DFT results

formula  theory  energy relative to the hcp structure [meV/atom]
fcc hafnium metal  PET-OMAD-S (machine-learned potential)  61.66
face-centered cubic titanium  PET-OMAD-S (machine-learned potential)  55.71